Simulation summary

Crystal & Symmetry & System & Theory & Result \\
\hline
trigonal GeSSe & P3m1 & - & PBE+D3(BJ) & cell volume per atom 20.8 Å3/atom \\
orthorhombic ordered W0.25Mo0.75S2 & Pmm2 & +2% equibiaxial strain in (010), other strain components zero & rev-vdW-DF2 & theoretical energy band gap 0.64 eV \\
orthorhombic La2ScTaO7 & Cmmm & same cell size and shape as La2LuTaO7 & PBE & theoretical energy band gap 2.66 eV \\
tetragonal PbGeTi2O6 & I4mm & (001) plane strained biaxially by -1% & PBE & hole conductivity effective mass (directional harmonic mean) 0.870 m_0; strain energy 1.544 meV atom⁻¹; ⟨σ∥⟩ (tension positive) -1.773 GPa \\